Computed values

- Nb4Ta3C2N5 [R3m, No. 160], at p = 12 GPa: PBEsol electronic density of states near the Fermi level (within about 0.4 eV) 0.379 states/eV per atom